{"formula": "aqueous Si-N scission with HF2⁻ as the etching species (Si(CH3)2(NH2)-NHSiH3 cluster for SiCN)", "case": "3 additional explicit H₂O, etchant at 1 mol L⁻¹, associative reaction path", "xc": "ωB97M-V/SMD//B3LYP-D4", "remark": "this method missed its lab check; the change with temperature is unreliable; probably overstates the barrier, as another protonated group would leave first; ωB97M-V's Si-N barriers are far below those from measured etch rates", "largest free energy barrier at 80 °C measured from the reactants or any preceding minimum [kJ mol⁻¹]": 80.3, "base-10 logarithm of the per-bond Eyring rate in s⁻¹ at 80 °C and an etchant concentration of 1 mol L⁻¹": 1.0}
{"formula": "wet-etch step in which H3PO4 in water breaks the Ga-As bond of the GaAs cluster model Ga(OH)2(H2O)-AsH2", "case": "no further explicit waters, etchant at 1 mol/L, a path on which the metal first binds the new group", "xc": "ωB97M-V/SMD//B3LYP-D4", "remark": "this method missed its lab check; the change with temperature is unreliable; the metal has fewer neighbors than in many solids, so may react far more easily than its film; the metal may hold too few waters; ωB97M-V's barriers on metals are below measured ones", "largest free energy barrier at 80 °C measured from the reactants or any preceding minimum [kJ mol⁻¹]": 74.6, "base-10 logarithm of the per-bond Eyring rate in s⁻¹ at 80 °C and an etchant concentration of 1 mol L⁻¹": 1.8, "largest free energy barrier at 160 °C measured from the reactants or any preceding minimum [kJ mol⁻¹]": 75.1, "base-10 logarithm of the per-bond Eyring rate in s⁻¹ at 160 °C and an etchant concentration of 1 mol L⁻¹": 3.9}